First-principles data

With DFT (PBEsol), we obtain for ScZr2In (I4/mmm) a net magnetization of 0.00 Bohr magnetons per atom.